Simulation summary

Within r²SCAN+rVV10, the band of the Mo-O stretch of O bonded to Mo (one mode per cell) at the reacting site after the step O-MoOCl3* + NH3 → O-MoOCl2(NH2)* + HCl (earlier: MoOCl4 binds at O-H and loses Cl as HCl) on (101)-oriented alpha-cristobalite SiO₂ with 4.9 Q3 Si-OH surface sites per nm² (1.6 nm² supercell) (remark: such values missed their lab check in r2SCAN+rVV10; the product may have lower forms) is found to have a harm. freq. of 1065 cm-1 and a harmonic freq. (deuterated, H → D) of 1064 cm-1.